Simulation summary

r²SCAN run on BaCuAlGe2 in I-4m2 finished: small-sphere absorption in water over the 400–700 nm range = 13 μm²/μm³, small-sphere absorption in water over the 700–1350 nm range = 5.3 μm²/μm³